With HSE06 on r²SCAN geometries, we obtain for an O atom (bonded to 2 In and 1 Ga; to 3 In and 1 Ga without the defect; 2.55 Å from the defect) at interstitial H (charge -1; as H on metal; nearest metals In at 1.7 Å, In at 2.7 Å, In at 2.9 Å, In at 3.3 Å and In at 3.4 Å) in amorphous In-Ga oxide (In:Ga = 2:1) (remark: such values missed their lab check; a learned potential made the glass; usually not the lowest form at this charge; includes a lasting rearrangement of the glass) a ¹⁷O C_Q of -4.91 MHz.

Calculations on an O atom (bonded to 2 Ga and 2 Zn; 3.22 Å from the defect) at an O vacancy holding one H (charge -1; as H on metal; the missing O was bonded to 2 Ga and 1 Zn; nearest metals Ga at 1.5 Å, Ga at 1.6 Å, Zn at 2.0 Å, Ga at 3.5 Å and Zn at 3.5 Å) in amorphous In-Ga-Zn oxide (In:Ga:Zn = 1:3:2) with HSE06 on r²SCAN geometries (remark: such values missed their lab check; a learned potential made the glass; metals trap two of the electrons, and in HSE06 such forms are almost never as stable as charge +1) yield a ¹⁷O C_Q of 2.40 MHz.